Task: estimate the HSEsol result for the (101) face of Ta4CoP (P4/mcc) (5.7 Å thick film) (remark: doubtful: it includes the strain energy of another functional's geometry).
Answer: surface energy per unit area 2.97 J m-2

Task: estimate the GGA-PBEsol result for the (11-20) face of PbMn2Cl6 (P-31m) (6.4 Å thick film).
Answer: surface energy per unit area 0.18 J m-2

Q: What does LDA give for the (100) face of LaCuNiGe2 (P4/nmm) (6.3 Å thick film) (remark: doubtful: it includes the strain energy of another functional's geometry)?
A: The surface energy per unit area is 1.54 J m-2.

Q: What does r²SCAN give for the (11-20) face of RbLiPdF6 (P312) (7.9 Å thick film)?
A: The surface energy per unit area is 0.91 J m-2.

Task: estimate the EAM (force field) result for the (10-10) face of Cu11Al (P-62m) (3.8 Å thick film).
Answer: surface energy per unit area 1.48 J m-2

Task: estimate the r²SCAN result for the (110) face of MoCo2Al (Fm-3m) (10.3 Å thick film).
Answer: surface energy per unit area 2.65 J m-2

Q: What does GGA-PBEsol give for the (10-11) surface of V2WMo2 (R-3m) (7.2 Å film)?
A: The surface energy per unit area is 3.53 J m-2.

Q: What does LDA give for the (110) face of Sr3CaZn2 (P4mm) (8.1 Å thick film) (remark: doubtful: it includes the strain energy of another functional's geometry)?
A: The surface energy per unit area is 0.78 J m-2.